{"compound": "orthorhombic AgGaSSe", "space_group": "#24", "system": "300 K", "method": "DFT-r2SCAN", "frequency below which phonons contribute 50% of κL in 100 nm grains [1/cm]": 46, "frequency below which phonons contribute 90% of κL in 100 nm grains [1/cm]": 227}
{"compound": "orthorhombic GaNOZn", "space_group": "#26", "system": "600 K", "method": "DFT-r2SCAN", "frequency below which phonons contribute 50% of κL in 100 nm grains [1/cm]": 99, "frequency below which phonons contribute 90% of κL in 100 nm grains [1/cm]": 213}
{"compound": "rhombohedral Ba3InS6Sm", "space_group": "#167", "system": "600 K", "method": "r2SCAN+rVV10", "frequency below which phonons contribute 50% of κL in 100 nm grains [1/cm]": 44, "frequency below which phonons contribute 90% of κL in 100 nm grains [1/cm]": 150}
{"compound": "triclinic Li4MoO5", "space_group": "#2", "system": "300 K", "method": "DFT-r2SCAN", "frequency below which phonons contribute 50% of κL in 100 nm grains [1/cm]": 84, "frequency below which phonons contribute 90% of κL in 100 nm grains [1/cm]": 377}